Task: estimate the r2SCAN result for the (140) surface of perovskite VMnO3 (Pnma).
Answer: surface energy per unit area 0.9 J m⁻²

Q: What does r²SCAN+rVV10 give for cubic AuI (aurous iodide) (F-43m)?
A: The formation enthalpy is 0.2 eV per atom.
In the lab, AuI (P42/ncm) shows a formation enthalpy of 0 eV/atom (298 K).

Q: What does r2SCAN give for monoclinic AcVO4 (actinium vanadium oxide) (P21/c)?
A: The formation enthalpy is -3.3 eV per atom.

Task: estimate the r2SCAN result for orthorhombic Al2SeO6 (Pnnm).
Answer: formation enthalpy -2.1 eV per atom

Task: estimate the r2SCAN result for orthorhombic Sr2BiO4 (strontium bismuth oxide) (Pbam).
Answer: width of the transparency window above the lowest plasmon 1.16 eV, energy width of the hyperbolic regime 0.47 eV, C* 6, L* 48, color coordinate a* -5 and b* -2

Q: What does r2SCAN give for tetragonal Li2InAlSi2 (lithium indium aluminum silicide) (I-42d)?
A: The ε_elec from r2SCAN is 14.90.

Task: estimate the r2SCAN result for hexagonal ordered Ba0.5Ca0.5Ga2 (P6/mmm).
Answer: formation enthalpy -0.6 eV per atom

Q: What does PBEsol+U, of the electrons alone, at long wavelengths give for monoclinic NaFe3S2O14H6 (C2)?
A: The optical anisotropy Δn is 0.211 and the index of refraction is 1.957.
When NaFe3S2O14H6 (natrojarosite, R-3m) is measured, the refractive index is 1.75 (at 589 nm, along c).

Task: estimate the r2SCAN result for the (10-11) surface of hexagonal PtAg intermetallic (P-6m2).
Answer: surface energy per unit area 1.4 J m⁻²

Q: What does r2SCAN give for orthorhombic MgBa4Ge2N6 (Fddd)?
A: The mean atomic volume is 19 Å³ per atom.

Q: What does ensemble Monte Carlo (on r²SCAN's valleys corrected by HSE06) give for tetragonal ordered Mg0.5Zn0.5S (P-4m2)?
A: The mean electron velocity over the first 50 nm of travel (E = 100 kV/cm) is 1.57 10⁷ cm/s and the electron drift velocity v_d at E = 100 kV/cm is 1.74 10⁷ cm/s.

Q: What does r2SCAN give for orthorhombic BaRuO4 (barium ruthenium oxide) (Pnma)?
A: The mean atomic volume is 17 Å³ per atom.